DFT results

HSE06 gives TbY3O6 [Ia-3] (temperature: 300) a lattice thermal cond. κ_latt ∥ c (T = 300 K, HSE06, Boltzmann eq.) of 10.28 W/mK.